DFT results

* La2InGaO6 (space group R-3): DFT-PBEsol (remark: doubtful: the cell and its end members may not have kept one structure) ΔE_mix vs. R-3c LaGaO3 and R-3c LaInO3 9.935 meV per atom